DFT results

At the r²SCAN+U level, InTiF5 (Immm) (remark: elastically unstable) shows an elastic constant C44 of 1.1 GPa, an elastic constant C55 of -1.4 GPa and an elastic constant C66 of 12.8 GPa.

At the r²SCAN+U level, Sr3CaNi2W2O12 (P1) shows an elastic constant C11 of 256 GPa, an elastic constant C12 of 102 GPa, an elastic constant C13 of 119 GPa, an elastic constant C22 of 243 GPa, an elastic constant C23 of 106 GPa and an elastic constant C33 of 243 GPa.

According to DFT (r2SCAN), Sc2CrFeSi2C (#8) has an elastic constant C11 of 259 GPa, an elastic constant C12 of 105 GPa, an elastic constant C13 of 65.3 GPa, an elastic constant C22 of 199 GPa, an elastic constant C23 of 115 GPa and an elastic constant C33 of 228 GPa.

At the DFT (r2SCAN) level, V9Mo2 (#12) shows an elastic constant C44 of 49.0 GPa, an elastic constant C55 of 62.1 GPa, an elastic constant C66 of 51.6 GPa, an elastic constant C15 of 23.8 GPa, an elastic constant C25 of -26.2 GPa and an elastic constant C35 of 19.3 GPa.

At the r²SCAN+rVV10 level, TaRuS4 (#38) (remark: elastically unstable) shows an elastic constant C11 of 200 GPa, an elastic constant C12 of 20.6 GPa, an elastic constant C13 of 49.0 GPa, an elastic constant C22 of 44.2 GPa, an elastic constant C23 of 8.0 GPa and an elastic constant C33 of 191 GPa.

At the DFT (r2SCAN) level, VRh6Pt (#123) shows an elastic constant C11 of 490 GPa, an elastic constant C12 of 132 GPa, an elastic constant C13 of 209 GPa, an elastic constant C33 of 422 GPa, an elastic constant C44 of 181 GPa and an elastic constant C66 of 114 GPa.

At the DFT (r2SCAN) level, BiNbO4 (C2/c) shows an elastic constant C44 of 54.0 GPa, an elastic constant C55 of 44.5 GPa, an elastic constant C66 of 45.8 GPa, an elastic constant C15 of 26.2 GPa, an elastic constant C25 of 12.5 GPa and an elastic constant C35 of -19.2 GPa.

At the DFT (r2SCAN) level, CsTl2F7 (#65) shows an elastic constant C11 of 143 GPa, an elastic constant C12 of 46.8 GPa, an elastic constant C13 of 29.1 GPa, an elastic constant C22 of 81.6 GPa, an elastic constant C23 of 32.7 GPa and an elastic constant C33 of 158 GPa.

According to DFT (r2SCAN), Ta3WRu2 (#74) has an elastic constant C11 of 415 GPa, an elastic constant C12 of 197 GPa, an elastic constant C13 of 205 GPa, an elastic constant C22 of 409 GPa, an elastic constant C23 of 195 GPa and an elastic constant C33 of 413 GPa.

At the DFT (r2SCAN) level, CaLaSi3 (#63) shows an elastic constant C44 of 41.3 GPa, an elastic constant C55 of 67.0 GPa and an elastic constant C66 of 48.5 GPa.

At the DFT (r2SCAN) level, infinite-layer SrCuO2 (P4/mmm) shows an elastic constant C11 of 269 GPa, an elastic constant C12 of 129 GPa, an elastic constant C13 of 47.9 GPa, an elastic constant C33 of 180 GPa, an elastic constant C44 of 55.1 GPa and an elastic constant C66 of 114 GPa.

At the DFT (r2SCAN) level, Ni3Se8 (#148) shows an elastic constant C11 of 113 GPa, an elastic constant C12 of 36.5 GPa, an elastic constant C13 of 36.9 GPa, an elastic constant C33 of 116 GPa, an elastic constant C44 of 44.1 GPa and an elastic constant C14 of 2.6 GPa.